[r2SCAN+rVV10] amorphous SiO2 with a surface OH density of 4.1 nm⁻², band of the antisymmetric Mo-Cl stretch of Cl bonded to Mo (one mode per cell) at the reacting site before the step O-H* + (O)2MoCl3* → (O)3MoCl2* + HCl (earlier: MoCl5 binds at O-H and loses Cl as HCl, then the grafted group loses Cl as HCl to another O-H), lateral cell size 1.5 nm² (remark: one small patch, and a learned potential made the glass): mean length of the stretching bonds = 2.330 Å
[DFT (PBEsol)] clean Al(111), band of the symmetric Ru-C stretch of CH bonded to two C and Ru (one mode per cell) at the reacting site after the step RuCp2 → Ru(C5H5)* + C5H5*, lateral cell size 1.1 nm² (remark: the product may have lower forms): mean length of the stretching bonds = 2.233 Å
[rev-vdW-DF2] clean Mo(110), band of the C-H stretch of CH3 bonded to two Mo and Pt (the 3rd highest in wavenumber of 3 such; one mode per cell) at the reacting site after the step Pt(MeCp)Me3 → Pt(MeCp)Me2* + Me*, lateral cell size 1.1 nm² (remark: other bonds also changed, which the equation doesn't show; the product may have lower forms): mean length of the stretching bonds = 1.171 Å
[DFT (PBEsol)] (0001) face of beta-Si3N4 carrying 6.0 NH2 sites and 6.0 NH sites per nm², band of the Si-N stretch of NH2 bonded to Si (mixed with the motion of the slab's own bonds; one mode per cell) at the reacting site after the step N-HfCl2(NH2)* + NH3 → N-HfCl(NH2)2* + HCl (earlier: HfCl4 binds at N-H and loses Cl as HCl, then NH3 replaces the grafted group's Cl with NH2, releasing HCl), lateral cell size 1.5 nm² (remark: the product may have lower forms): mean length of the stretching bonds = 1.740 Å
[r2SCAN+rVV10] bare Cu(100), band of the antisymmetric Si-C stretch of CH3 bonded to Si (mixed with the rock of CH3 bonded to Si; 2 modes per cell) at the reacting site after the step SiMe3(NMe2) → SiMe3* + NMe2*, 1.0 nm² cell (remark: the product may have lower forms): mean length of the stretching bonds = 1.898 Å, Cartesian force constant between the bond's two atoms (along the bond) = 12.2 eV/Å², share of the named motion in the band = 75 %
[rev-vdW-DF2] amorphous InGaZnO4 with a surface OH density of 6.9 nm⁻², band of the O-H stretch of hydrogen-bonded OH bonded to Ga and In (one mode per cell) at the reacting site after the step O-H* + O-SiH2(NEt2)* → (O)2SiH2* + HNEt2 (earlier: SiH2(NEt2)2 binds at O-H and loses NEt2 as HNEt2), lateral cell size 1.2 nm² (remark: one small patch, and a learned potential made the glass; the product may have lower forms): mean length of the stretching bonds = 0.999 Å
[DFT (PBEsol)] clean Rh(111), band of the antisymmetric C-H stretch of CH3 bonded to N (2 modes per cell) at the reacting site before the step NMe2* + H* → HNMe2 (earlier: HNMe2 dissociates at a bond to H), lateral cell size 1.0 nm²: mean length of the stretching bonds = 1.108 Å
[r2SCAN+rVV10] hydroxylated α-Al2O3(0001), with 15.3 bridging OH per nm², band of the symmetric Si-C stretch of CH3 bonded to Si (one mode per cell) at the reacting site before the step O-H* + O-SiMe2(NMe2)* → (O)2SiMe2* + HNMe2 (earlier: SiMe2(NMe2)2 binds at O-H and loses NMe2 as HNMe2), 1.4 nm² cell: mean length of the stretching bonds = 1.873 Å, Cartesian force constant between the bond's two atoms (along the bond) = 14.3 eV/Å², share of the named motion in the band = 58 %
[DFT (PBEsol)] Ru(0001), with a quarter layer of O in hcp hollows (2×2), band of the Ru-O stretch of O bonded to three Ru and Ti (the higher in wavenumber of 2 such; one mode per cell) at the reacting site after the step Ti(NMe2)4 → Ti(NMe2)3* + NMe2*, 1.0 nm² cell (remark: the product may have lower forms): mean length of the stretching bonds = 2.037 Å
[DFT (PBEsol)] H/Si(110) (H-capped everywhere but the reacting site), band of the Si-H stretch of SiH bonded to three Si (the higher in wavenumber of 2 such; 3 modes per cell) at the reacting site after the step GaCl3(g) → GaCl2* + Cl* (at two bonded surface atoms (bare Si and bare Si)), lateral cell size 1.3 nm² (remark: the product may have lower forms): mean length of the stretching bonds = 1.505 Å
[r2SCAN+rVV10] Ir(111), with a quarter layer of O in fcc hollows (2×2), band of the O-H stretch of weakly hydrogen-bonded OH bonded to two Ir (one mode per cell) at the reacting site after the step RuCp2 → C10H9Ru* + H* (RuCp2 dissociates at a C-H bond of a ring), 1.0 nm² cell (remark: the product may have lower forms): mean length of the stretching bonds = 0.989 Å, Cartesian force constant between the bond's two atoms (along the bond) = 36.4 eV/Å², hydrogen-bond length from H to the metal atom Ru = 2.450 Å
[DFT (PBEsol)] hydroxylated (-111) surface of monoclinic HfO2 with 2.3 terminal OH/nm² and 2.3 bridging OH/nm², band of the antisymmetric Hf-O stretch of O bonded to two Hf (mixed with the antisymmetric Hf-O stretch of O bonded to three Hf; one mode per cell) at the reacting site after the step O-H* + O-Hf(OH)3* → (O)2Hf(OH)2* + H2O (earlier: HfCl4 binds at O-H and loses Cl as HCl, then H2O replaces the grafted group's Cl with OH, releasing HCl (three times)), lateral cell size 1.3 nm² (remark: the product may have lower forms): mean length of the stretching bonds = 1.918 Å
[r2SCAN+rVV10] 2×1-reconstructed (100) face of germanium with each row consisting of identically oriented SH–Ge–Ge–H dimers, band of the Ge-S stretch of SH bonded to Ge (2 modes per cell) at the reacting site before the step S-H* + MoO2Cl2 → S-MoO2Cl* + HCl, lateral cell size 1.3 nm²: mean length of the stretching bonds = 2.242 Å, Cartesian force constant between the bond's two atoms (along the bond) = 10.4 eV/Å²
[DFT (PBEsol)] hydroxyl-terminated hexagonal La2O3(0001) with a surface OH density of 10.0 nm⁻², band of the O-H stretch of OH bonded to Hf and La (one mode per cell) at the reacting site after the step O-H* + O-HfCl3* → (O)2HfCl2* + HCl (earlier: HfCl4 binds at O-H and loses Cl as HCl), lateral cell size 1.2 nm² (remark: one of several forms of this termination; the product may have lower forms): mean length of the stretching bonds = 0.974 Å
[rev-vdW-DF2] ZrO2(-111) (monoclinic, clean surface), band of the C-H stretch of CH3 bonded to N (the lower in wavenumber of 2 such; one mode per cell) at the reacting site after the step SiMe3(NMe2) → SiMe3* + NMe2*, lateral cell size 1.3 nm² (remark: the product may have lower forms): mean length of the stretching bonds = 1.130 Å
[DFT (PBEsol)] clean Au(111), band of the Au-Si stretch of Si bonded to Au and three C (mixed with the skeletal bend at Si bonded to Au and three C; one mode per cell) at the reacting site after the step SiMe3(NMe2) → SiMe3* + NMe2*, lateral cell size 1.2 nm² (remark: the real surface's full reconstruction is left out; the product may have lower forms): mean length of the stretching bonds = 2.411 Å
[DFT (PBEsol)] bare (110) surface of InP, band of the In-N stretch of N bonded to two C and In (mixed with the skeletal bend at N bonded to two C and In; one mode per cell) at the reacting site after the step SiMe3(NMe2) → SiMe3* + NMe2*, lateral cell size 1.5 nm² (remark: the product may have lower forms): mean length of the stretching bonds = 2.084 Å
[r2SCAN+rVV10] clean Si0.5Ge0.5(001)-2×1, band of the Si-C stretch of CH3 bonded to Si (mixed with the wag of SiH2 bonded to C and Si; one mode per cell) at the reacting site after the step SiH3CH3(g) → SiH2CH3* + H* (at the two atoms of one dimer (bare Si and bare Si)), 2.5 nm² cell (remark: the product may have lower forms): mean length of the stretching bonds = 1.872 Å, Cartesian force constant between the bond's two atoms (along the bond) = 14.2 eV/Å², share of the named motion in the band = 65 %